{"formula": "SbP5", "sg": "Cm", "case": "temp. 600 K", "xc": "r²SCAN+rVV10", "frequency below which heat is carried (50%) [cm-1]": 78, "frequency below which heat is carried (90%) [cm-1]": 200}